With PBEsol, we obtain for the band of the Hf-N stretch of N bonded to two C and Hf (one mode per cell) at the reacting site after the step (O)2Hf(NEtMe)2* + H2O → (O)2Hf(NEtMe)(OH)* + HNEtMe (earlier: Hf(NEtMe)4 binds at O-H and loses NEtMe as HNEtMe, then the grafted group loses NEtMe as HNEtMe to another O-H) on OH-terminated amorphous SiO2 (4.1 OH nm⁻²) (1.5 nm² supercell) (remark: one small patch, and a learned potential made the glass; the product may have lower forms) a bond length averaged over the stretching bonds of 1.996 angstrom.